Computed values

1. wurtzite Al0.67Sc0.33N with B on 16.7% of the cation sites, stress-free, one quasi-random Al24Sc16B8N48 cell, uniform polarization reversal through the layered hexagonal structure: DFT (PBEsol) (remark: not checked against measurements) switching barrier 156.9 meV per formula unit, energy of the reversed state relative to the start, with the dopants left in place 32.4 meV per formula unit
2. polar orthorhombic (Pca21) Hf0.5Zr0.5O2 with Sc on 6.25% of the cation sites and compensating vacancies on 1.56% of the O sites, (111) film at 0% biaxial strain, one quasi-random Hf15Zr15Sc2O63 cell, uniform polarization reversal with the polar and spacer layers swapping roles: DFT-LDA (remark: not checked against measurements) switching barrier 48.5 meV per formula unit, energy of the reversed state relative to the start, with the dopants left in place 14.6 meV per formula unit, spontaneous polarization (half the charge switched along c) 52.7 μC/cm²